Calculated properties

At the SCAN level, a two-dimensional structure of ReTl2Br6 (space group C2/m) (2-layer stack) (remark: not the ground state) shows a net magnetic moment of 0.33 μB per atom.
At the r2SCAN meta-GGA level, VO2 (space group I4/m) shows a net magnetic moment of 0.33 μB per atom.
At the r2SCAN meta-GGA level, PtCo2W (space group I-4m2) shows a net magnetic moment of 0.64 μB per atom.
At the AM05 level, Sn2CoFeCu (space group Pmma) shows a net magnetic moment of 0.25 μB per atom.
According to r2SCAN+rVV10, a two-dimensional structure of MnS5F (space group P1) (1 monolayer) has a net magnetic moment of 0.54 μB per atom.
According to HSE06 hybrid DFT, VCsSSe2 (space group P-1) has a net magnetic moment of 0.20 μB per atom.
According to r2SCAN+SOC, Pd4Cr (space group I4/m) (remark: not the ground state) has a net magnetic moment of 0.70 μB per atom.
According to DFT (PBEsol), a (100) film of MnPd2Ga (about 8 Å thick ({110} on the underlying tetragonal axes), with In for the outermost Ga) has a net magnetic moment of 1.07 μB per atom.